Al2SeS, sheet; GGA-PBE; ionisation energy 6.02 eV
HfZrSeS3O2, sheet; GGA-PBE (remark: doubtful); ionisation energy 5.26 eV
GeSSe, sheet, -0.8% equibiaxial in-plane strain; HSE (remark: doubtful: the step to a band edge, which was taken from another method's bands, may not hold here); ionisation energy 5.82 eV
InSbSe2Te, sheet, at the lattice parameters of BiSbSe2Te; PW91 (remark: doubtful); ionisation energy 5.72 eV
BiSbTe3, sheet, uniaxial ΔL/L0 = -0.75% along the in-plane direction orthogonal to a shortest lattice vector; TPSS; ionisation energy 5.13 eV
CdMnCl4, sheet, uniaxial ΔL/L0 = +2% along the in-plane direction orthogonal to a shortest lattice vector; r²SCAN; ionisation energy 6.74 eV
ZrAsBr, sheet, uniaxial ΔL/L0 = +1.2% along the in-plane direction orthogonal to a shortest lattice vector; PBE0@PBE (remark: doubtful); ionisation energy 5.77 eV
Sb3GaSe2Te4, sheet; GGA-PBEsol; ionisation energy 4.95 eV
SnSe, sheet; WC (remark: doubtful); ionisation energy 4.40 eV
AlNbAs2Br2, sheet; r²SCAN (remark: doubtful); ionisation energy 5.65 eV
RuNiBr6, sheet, at the lattice parameters of RuNiCl6; GGA-PBEsol; ionisation energy 5.58 eV
Pb2SeTe, sheet; r²SCAN+rVV10; ionisation energy 4.49 eV
HfS2, sheet; HSEsol; ionisation energy 7.02 eV
CdH2O2, sheet; rSCAN; ionisation energy 4.70 eV
CdZnBr4, sheet; rSCAN; ionisation energy 7.52 eV
SnGeSeTe, sheet; HSE06@PBE (remark: doubtful); ionisation energy 4.87 eV